First-principles data

Formula  Theory  Remark  Thermochemical threshold at 0 K [eV]
gas-phase dissociative electron attachment e⁻ + SbH2(vinyl) → SbH(vinyl) + H⁻  CCSD(T)//ωB97X-D3(BJ)  not checked against measurements  2.00